Calculated properties

- F-terminated Si(100)-(2×1) (one F per dimer atom), etch step (*Ge)(*Si)(*SiF)SiF + HF(g) → (*Si)(*SiF)SiF2 + *GeH (HF breaking the Si-Ge back bond; Ge in place of one of the site's Si neighbours), 1.18 nm² cell: transition-state theory on HSE06-D3(BJ)//r2SCAN+rVV10 with a ωB97M-V cluster correction (remark: r2SCAN+rVV10 missed its lab check on barriers) log10 of the rate of crossing the barrier in s⁻¹ (from the gas at 1 Torr, per free site, 25 °C) -17.7, log10 of the rate of crossing the barrier in s⁻¹ (from the gas at 1 Torr, per free site, 250 °C) -8.8, log10 of the rate of crossing the barrier in s⁻¹ (from the gas at 1 Torr, per free site, 600 °C) -4.0, log10 of the rate constant of crossing the barrier in s⁻¹ (from the adsorbed state, 25 °C) -13.3, log10 of the rate constant of crossing the barrier in s⁻¹ (from the adsorbed state, 250 °C) -2.4, log10 of the rate constant of crossing the barrier in s⁻¹ (from the adsorbed state, 600 °C) 3.4
- α-cristobalite SiO2(101) with 4.9 F per nm², etch step (*O)3SiF + CHF3(g) → (*O)2SiF2 + *OCHF2 (CHF3 breaking the Si-O back bond), 1.63 nm² cell: transition-state theory on r2SCAN+rVV10 (remark: this method missed its lab check on barriers) log10 of the rate of crossing the barrier in s⁻¹ (from the gas at 1 Torr, per free site, 25 °C) -41.2, log10 of the rate of crossing the barrier in s⁻¹ (from the gas at 1 Torr, per free site, 250 °C) -22.6, log10 of the rate of crossing the barrier in s⁻¹ (from the gas at 1 Torr, per free site, 600 °C) -12.5, log10 of the rate constant of crossing the barrier in s⁻¹ (from the adsorbed state, 25 °C) -35.1, log10 of the rate constant of crossing the barrier in s⁻¹ (from the adsorbed state, 250 °C) -15.0, log10 of the rate constant of crossing the barrier in s⁻¹ (from the adsorbed state, 600 °C) -4.3